First-principles data

With r2SCAN+U, we obtain for a (001) slab of Zn5Ni2O9 (I4_1/acd, No. 142) (spin-restricted) an ionization energy of 5.8 eV.
With r²SCAN, we obtain for a (010) slab of CuAlSi2As4 (Pc, No. 7) an ionization energy of 5.1 eV.
With r²SCAN, we obtain for a (0001) slab of CdPt3O7 (R-3, No. 148) an ionization energy of 6.5 eV.
Calculations on the (01-18) surface of NaTaO3 (R-3c) with r²SCAN yield an ionization energy of 7.2 eV.